Q: What does vdW-DF-cx give for CuCr<sub>2</sub>S<sub>4</sub> [No. 227] (under 5 GPa pressure)?
A: The net magnetic moment μ is 0.7 μB/atom.
As measured, CuCr2S4 (normal spinel, Fd-3m) at ambient pressure has a saturation moment per atom of 0.654 μB.

Q: What does DFT (PBE) give for Ag<sub>2</sub>Bi [No. 166] (with the lattice vectors of Ag<sub>2</sub>In)?
A: The electronic DOS in a window of about ±0.2 eV centered on the Fermi energy is 0.306 states/eV per atom and the average electron speed at the Fermi level is 11.71 10⁵ m/s.

Q: What does optB88-vdW give for a sheet of TiPBr (+3% uniaxial strain in its plane, at right angles to a shortest lattice vector)?
A: The WF is 5.5 eV.

Task: estimate the r2SCAN meta-GGA result for Al<sub>2</sub>InGa<sub>3</sub>As<sub>6</sub> [No. 157].
Answer: lowest optical phonon frequency at Γ (imaginary shown as negative) 59.24 cm⁻¹

Task: estimate the rigid-ion Morse (force field) result for SnGeSi<sub>2</sub>O<sub>8</sub> [No. 71] (-2% uniaxial strain parallel to [100]).
Answer: cell volume per atom 9 A^3/atom

Task: estimate the r2SCAN meta-GGA result for CsCl-type CsH [Pm-3m].
Answer: effective mass of electrons 0.39 m_e

Q: What does PET-OMat-S (machine-learned potential) give for HfVO<sub>4</sub> [No. 109]?
A: The bulk modulus B is 210 GPa.

Q: What does WC give for Sr<sub>2</sub>ZrTiO<sub>6</sub> [No. 123]?
A: The calculated E<sub>g</sub>^dir is 2.480 eV.

Task: estimate the DFT-LDA result for FeCo<sub>2</sub>NiB<sub>4</sub> [No. 6] (+1% (010) biaxial strain).
Answer: total energy per atom referenced to zero strain 2.274 meV/atom and mean in-plane normal stress in the tension-positive convention 4.975 GPa

Q: What does DFT (PBEsol) give for beta-brass (ZnCu) [Pm-3m]?
A: The bulk modulus B is 136 GPa.
When it is measured, the bulk modulus is 116 GPa.

Task: estimate the DFT (PBEsol) result for AlAs (-3% (001) biaxial strain).
Answer: total energy per atom referenced to zero strain 14.91 meV/atom and mean in-plane normal stress in the tension-positive convention -3.578 GPa

Task: estimate the DFT (PBE) result for alpha-Ti<sub>3</sub>AlC<sub>2</sub>.
Answer: cell volume per atom 13 A^3/atom